We ran HSE on Ca4Bi2O (I4/mmm) (+1.2% shear deformation between [001] and [100]) and found that its effective mass of electrons is 0.24 mₑ.
We ran r²SCAN on ordered Cd0.4Zn0.6Se0.6Te0.4 (R3m) (at a pressure of 1 GPa) and found that its effective mass of electrons is 0.10 mₑ.
We ran HSE06+D3(BJ) on C4H9PO4S (Pc) (remark: doubtful) and found that its effective mass of electrons is 2.75 mₑ.
We ran r²SCAN on ordered PbS0.25Se0.5Te0.25 (C2/m) (ε_biax = -1.5% in the (001) plane) and found that its effective mass of electrons is 0.15 mₑ.
When C9H6CrO3 (P2_1/m) (at a pressure of 1 GPa) is calculated with rVV10, the effective mass of electrons is 2.47 mₑ.
When IrInF6 (R-3m) is calculated with HISS, the effective mass of electrons is 0.89 mₑ.
When Y4Hf3Ge3O18 (Cm) is calculated with r2SCAN+rVV10 (remark: doubtful), the effective mass of electrons is 0.66 mₑ.
When Sr2TaNbO7 (Amm2) is calculated with r²SCAN, the effective mass of electrons is 0.77 mₑ.
When alpha-CF4 (C2/c) (at 2 GPa) is calculated with PBEsol+D3(BJ), the effective mass of electrons is 0.95 mₑ.
We ran r²SCAN on Na2InFeO4 (P2/m) (remark: doubtful) and found that its effective mass of electrons is 3.44 mₑ.
We ran GGA-PBEsol on Ag2ZnS2 (P2_1/c) and found that its effective mass of electrons is 0.14 mₑ.
When SrPtH4 (Immm) is calculated with revTPSS, the effective mass of electrons is 0.28 mₑ.
We ran GGA-PBEsol on Ga2Si2O7 (C2/m) (-3.6% uniaxial strain along [001]) and found that its effective mass of electrons is 0.38 mₑ.
We ran LMBJ on ordered Cd0.5Mg0.5Se0.5Te0.5 (Pmn2_1) and found that its effective mass of electrons is 0.21 mₑ.
When C4H8N2S2 (C2/c) (at 4 GPa) is calculated with r2SCAN+D3(BJ), the effective mass of electrons is 1.70 mₑ.
We ran TASK on Cd3Be2S5 (Imm2) and found that its effective mass of electrons is 0.28 mₑ.
We ran rVV10 on C20H14S2 (P21/c) (at 4 GPa) and found that its effective mass of electrons is 1.19 mₑ.
When Ca6SO2F6 (P-31m) is calculated with r2SCAN+D3(BJ), the effective mass of electrons is 0.56 mₑ.
We ran r²SCAN on Li2NiPbO4 (P2/m) and found that its effective mass of electrons is 0.45 mₑ.
We ran HSE06+D3(BJ) on C16H24B2P2 (P-1) and found that its effective mass of electrons is 2.03 mₑ.
When AgSbS16F6 (C2/c) (at a pressure of 0.5 GPa) is calculated with r2SCAN+D3(BJ)-ATM (remark: doubtful), the effective mass of electrons is 1.99 mₑ.
When KYHfTiO6 (F-43m) is calculated with GGA-PBEsol, the effective mass of electrons is 0.50 mₑ.
We ran r²SCAN on LaSH (P-6m2) (at a pressure of 3 GPa) and found that its effective mass of electrons is 0.40 mₑ.
When C7H5BrO2 (P2_1) is calculated with HSE06+D3(BJ), the effective mass of electrons is 3.80 mₑ.